Simulation summary

At the PBEsol level, LaCuOSe in P4/nmm (+3% biaxial strain in the (001) plane) shows a lowest Γ-point phonon frequency excluding acoustic modes (imaginary reported as negative) of 17.38 cm^-1, an ε∞ (isotropic average) of 8.472 and a long-wavelength refractive index n∞ averaged over polarisation directions of 2.911.
At the rVV10 level, alpha-PtO2 in P-3m1 (+3.6% biaxial strain in the (0001) plane) shows a lowest Γ-point phonon frequency excluding acoustic modes (imaginary reported as negative) of 455.5 cm^-1.
According to PBEsol, β-magnesium arsenide in P-3m1 (-1% biaxial strain in the (10-10) plane) has a lowest Γ-point phonon frequency excluding acoustic modes (imaginary reported as negative) of 109.8 cm^-1.
According to PBEsol, B4N3P in Amm2 has a lowest Γ-point phonon frequency excluding acoustic modes (imaginary reported as negative) of 268.4 cm^-1.
At the optB88-vdW level, 1T-titanium diselenide shows a lowest Γ-point phonon frequency excluding acoustic modes (imaginary reported as negative) of 125.5 cm^-1.
According to GFN1-xTB (tight binding), Ti3CN2 in P-3m1 (+1% biaxial strain in the (0001) plane) has a lowest Γ-point phonon frequency excluding acoustic modes (imaginary reported as negative) of 118.3 cm^-1.
At the LDA level, Ca2PBr in P-6m2 shows a lowest Γ-point phonon frequency excluding acoustic modes (imaginary reported as negative) of 93.04 cm^-1.
According to PBEsol, lithium chromate in Cmcm has a lowest Γ-point phonon frequency excluding acoustic modes (imaginary reported as negative) of 91.69 cm^-1.
According to MACE-MPA-0 (machine-learned potential), BiSnMn in Fmmm has a lowest Γ-point phonon frequency excluding acoustic modes (imaginary reported as negative) of 63.42 cm^-1.
At the PBEsol level, CrW2Ta2Mn in C2/m shows a lowest Γ-point phonon frequency excluding acoustic modes (imaginary reported as negative) of 102.7 cm^-1.
According to GFN1-xTB (tight binding), a sheet of MoS2 (+0.8% biaxial strain in its plane) has a lowest Γ-point phonon frequency excluding acoustic modes (imaginary reported as negative) of 238.5 cm^-1.
According to PBE+D3(BJ), PAsO4 in Pnma has a lowest Γ-point phonon frequency excluding acoustic modes (imaginary reported as negative) of 40.21 cm^-1.
At the PBE+D3(BJ) level, HfF2I2 in Cmmm (at 0.5 GPa) shows a lowest Γ-point phonon frequency excluding acoustic modes (imaginary reported as negative) of 36.26 cm^-1.
At the PBEsol level, Mg2PCl in R3m shows a lowest Γ-point phonon frequency excluding acoustic modes (imaginary reported as negative) of 67.63 cm^-1.
At the SevenNet-l3i5 (machine-learned potential) level, ordered InP0.25As0.75 in Cm shows a lowest Γ-point phonon frequency excluding acoustic modes (imaginary reported as negative) of 51.09 cm^-1.
At the MACE-MPA-0+D3(BJ) (machine-learned potential) level, InNbC2 in P63mc shows a lowest Γ-point phonon frequency excluding acoustic modes (imaginary reported as negative) of 41.77 cm^-1.
According to bond-order (force field), ordered CdSe0.25Te0.75 in P3m1 (+1% biaxial strain in the (0001) plane) has a lowest Γ-point phonon frequency excluding acoustic modes (imaginary reported as negative) of 34.18 cm^-1.
At the PBEsol level, chalcopyrite beryllium silicon nitride in I-42d (+1.6% uniaxial strain along [001], other dimensions held) shows a lowest Γ-point phonon frequency excluding acoustic modes (imaginary reported as negative) of 429.8 cm^-1, an ε∞ (isotropic average) of 4.634, a long-wavelength refractive index n∞ averaged over polarisation directions of 2.153 and a refractive index difference ne − no of 0.016.
According to PET-OMAD-S (machine-learned potential), Al2PAs in R3m has a lowest Γ-point phonon frequency excluding acoustic modes (imaginary reported as negative) of 80.83 cm^-1.
At the PET-OMat-S (machine-learned potential) level, Pd3Ga2Sb2 in C2/m shows a lowest Γ-point phonon frequency excluding acoustic modes (imaginary reported as negative) of 53.87 cm^-1.
According to PBE, AlPtCu2 in P2/m has a lowest Γ-point phonon frequency excluding acoustic modes (imaginary reported as negative) of 63.65 cm^-1.
At the PET-MAD-S 1.6+D3(BJ) (machine-learned potential) level, Cd3S2Se in P3m1 (-3% biaxial strain in the (0001) plane) shows a lowest Γ-point phonon frequency excluding acoustic modes (imaginary reported as negative) of 27.82 cm^-1.
At the r2SCAN level, Heusler Co2ZnGe shows a lowest Γ-point phonon frequency excluding acoustic modes (imaginary reported as negative) of 202.1 cm^-1.
At the optB88-vdW level, hexagonal lithium antimonide in P63/mmc shows a lowest Γ-point phonon frequency excluding acoustic modes (imaginary reported as negative) of 54.55 cm^-1.